We ran r²SCAN on WV6O12 (space group R-3, rhombohedral) (using the In6WO12 cell parameters) and found that its mean distance to the nearest neighbour is 1.998 Å and its mean distance from the V site to its 6 nearest neighbours is 2.167 Å. We ran r²SCAN on NiMn2Cr (space group P4/mmm, tetragonal) (+1.5% strain along the [100] axis, no transverse cell relaxation) (remark: doubtful) and found that its mean distance to the nearest neighbour is 2.570 Å, its shortest distance from Ni to its first shell of neighbours is 2.554 Å and its longest distance from Ni to its first shell of neighbours is 3.045 Å.